SrPtTeO6 (P312, No. 149), under biaxial strain of -3% in the (0001) plane; r2SCAN; E(ε) − E(0): 22.80 meV/atom; average in-plane stress (σ_xx + σ_yy)/2 (tensile > 0): -8.652 GPa
In2TaNbO8 (P2), +1.5% biaxial strain in the (010) plane, other dimensions held; PBEsol; static relative permittivity: 21.2
Ti2SiC (R3m, No. 160); HSE06; elastic stiffness coefficient c13: 98.00 GPa; elastic stiffness coefficient c33: 372.6 GPa; elastic stiffness coefficient c44: 143.0 GPa; Poisson's ratio (Voigt–Reuss–Hill average): 0.201; polycrystalline longitudinal sound velocity: 8.944 km/s; speed of sound (shear waves, polycrystal): 5.472 km/s
CsKCd2SPo2 (Cm, No. 8), under biaxial strain of +1.2% in the (001) plane; PBEsol; minimum optical phonon frequency ω_min at the Γ point (imaginary modes negative): 37.81 cm^-1
Zn2Cd3S2Te3 (Imm2); r2SCAN; mean atomic volume: 28.3 Å^3/atom
ordered AgBa0.5Sr0.5Sb (P-4m2, No. 115); PBEsol; effective mass of electrons: 0.07 m_e
MgLa2ZrO6 (C2/m); PBEsol; Debye temperature from elastic wave velocities: 473.4 K
L21 HfPd2In; rVV10; minimum optical phonon frequency ω_min at the Γ point (imaginary modes negative): 94.61 cm^-1
ordered Cd0.4Zn0.6S0.2Se0.8 (R3m, No. 160); r2SCAN; mean atomic volume: 24.4 Å^3/atom
FrOsF6 (R-3, No. 148); r²SCAN+SOC; magnetic moment: 0.37 μB per atom
ZrNiB4 (Cmmm, No. 65); r2SCAN; density of states within about 0.4 eV of the Fermi energy: 0.295 states/eV per atom
CsRbH4N2 (Pm), +3% biaxial strain in the (001) plane, other dimensions held; PBEsol; E(ε) − E(0): 1.898 meV/atom; average in-plane stress (σ_xx + σ_yy)/2 (tensile > 0): 0.444 GPa
YZr2Al (P4/mmm, No. 123); PBEsol; elastic stiffness coefficient c33: 123.3 GPa; elastic stiffness coefficient c44: 57.85 GPa; Drude ħω_p (rms average over x, y and z): 2.640 eV; in-plane Drude plasma frequency: 2.319 eV; bare c-axis plasma frequency ω_p,c: 3.187 eV; orientation-averaged ρλ product: 28.66 10⁻¹⁶ Ω m²
Zr3Ti3SiAs2 (P-62m, No. 189); AM05 (remark: doubtful: it includes the strain energy of another functional's geometry); heat of formation: -1.03 eV/atom
zinc-blende CdTe (F-43m), -0.5% uniaxial strain along [111]; rMS-RPBEl; E(ε) − E(0): 0.210 meV/atom; σ_uniaxial (tensile > 0): -0.246 GPa
Na2TeCl2Br4 (I4/m); PBEsol (remark: without LO-TO splitting); ω_max(Γ): 270 cm^-1
TaTiMo2 (Cmmm, No. 65); PET-OMat-S (machine-learned potential); bulk elastic modulus: 191 GPa
Au2HgSnSeTe3 (Cm, No. 8); HSE06; mean atomic volume: 31.8 Å^3/atom
In2TeS (Pmn21), +1.2% uniaxial strain along [001]; HSE06; calculated smallest valence-to-conduction band gap at the same k-point: 1.702 eV
CdInGaSe2Te2 (C2, No. 5), +1.2% axial strain in the [001] direction; r²SCAN+SOC; calculated smallest valence-to-conduction band gap at the same k-point: 1.252 eV
ordered Zn0.5Cd0.5At2 (P2221, No. 17), [010]–[001] shear strain: +3.6%; PBEsol (remark: without LO-TO splitting); ω_max(Γ): 171 cm^-1
AgBSe2 (Cc), at 4 GPa; v2-sregTM; calculated band-gap energy: 1.29 eV
YTiNbIr2 (I-4m2); r2SCAN; density of states within about 0.2 eV of the Fermi energy: 0.646 states/eV per atom; Drude ħω_p (rms average over x, y and z): 3.731 eV; in-plane Drude plasma frequency: 3.900 eV; bare c-axis plasma frequency ω_p,c: 3.367 eV; orientation-averaged ρλ product: 14.48 10⁻¹⁶ Ω m²; resistivity–mean free path product in the basal plane: 13.48 10⁻¹⁶ Ω m²
VFeCoSn (F-43m, No. 216); r2SCAN (remark: doubtful); mean atomic volume: 13.6 Å^3/atom
Ca3Fe2O5 (Immm); HSE06 (remark: doubtful); calculated band-gap energy: 0.82 eV
SrSnV2O8 (P-3m1, No. 164), under biaxial strain of -4.5% in the (11-20) plane; r2SCAN; (11-20) out-of-plane strain: 4.046 %
TaZnGaAl (I-4m2); PBEsol; density of states within about 0.2 eV of the Fermi energy: 0.339 states/eV per atom; average v_F: 5.512 10⁵ m/s; modulus of rigidity (Hill average): 89.59 GPa; Young's modulus E in the Hill approximation: 220.9 GPa; elastic stiffness coefficient c11: 226.0 GPa; elastic stiffness coefficient c12: 128.3 GPa
anti-ThCr2Si2-type La2BiO2, [001]–[100] shear strain: +3.38%; HSE12s (remark: without LO-TO splitting); ω_max(Γ): 448 cm^-1
Hf2MoN (Immm, No. 71); PBEsol (remark: without LO-TO splitting); ω_max(Γ): 730 cm^-1
In4Co (I4/mmm, No. 139); BEEF-vdW; mean atomic volume: 23.6 Å^3/atom
K3RbBeSb2 (R3m, No. 160); r²SCAN0; calculated smallest valence-to-conduction band gap at the same k-point: 2.492 eV
calcium ferrite-type CaAl2O4 (Pnma); DD-r²SCANH; calculated band-gap energy: 8.43 eV